DFT results

BiFeO2S (P4mm, No. 99)
functional: AM05
remark: not the ground state
net spin moment: 0.97 μ_B/atom